Computed values

HSE06 predicts that La3Y2LuO9 (space group P3m1) (-2.25% biaxial strain in the (10-10) plane, other dimensions held) has a calculated band gap E_g of 4.93 eV.